First-principles data

Na2CsAs in Fm-3m, No. 225 was studied in RPA@r2SCAN, where its heat of formation equals -0.4 eV atom⁻¹.